Calculated properties

Task: estimate the PBE result for neutral antisite In on the As sublattice (In_As) in ordered In0.75Ga0.25As (space group P-43m) (32-atom host supercell) (remark: doubtful).
Answer: total spin moment per cell 0.190 μ_B and maximum spin magnetic moment on a single atom 0.013 μ_B

Q: What does PBEsol give for a neutral Si vacancy (V_Si) in GeN2OSi (space group P21) (30-atom host supercell)?
A: The total spin moment per cell is 3.998 μ_B and the maximum spin magnetic moment on a single atom is 0.674 μ_B.